First-principles data

formula	system	functional	remark	result
pristine ruthenium (0001) substrate	surface Ru atom (bonded to 9 Ru, and to 2 O of the adsorbate; 0.1 Å above the adsorbate-free surface's top heavy atom) beside the adsorbed product of the step RuO4 → RuO3* + O*, coverage 0.99 per nm²	RPBE ΔSCF on r2SCAN+rVV10 geometries	its lab check passed, but had no case like this; the product may have lower forms	Ru 3d5/2 binding energy (referenced to the Fermi level, calibrated to one measured line) 280.00 eV; ruthenium 3d5/2 core-electron binding energy shift (ΔCEBE) from the same level in the substrate 0.00 eV
bare RuAl (110) substrate	surface Ru atom (bonded to 6 Al and 4 Ru, and to 2 Cl of the adsorbate; 0.2 Å above the adsorbate-free surface's top heavy atom) beside reacted SOCl2 (split into OS (on Al and Ru) and 2 × Cl (on Al and Ru)), coverage 1.00 per nm²	RPBE ΔSCF on r2SCAN+rVV10 geometries	its lab check passed, but had no case like this; its calibration, in a metal, may not carry over; other products may be lower	Ru 3d5/2 binding energy (referenced to the Fermi level, calibrated to one measured line) 278.86 eV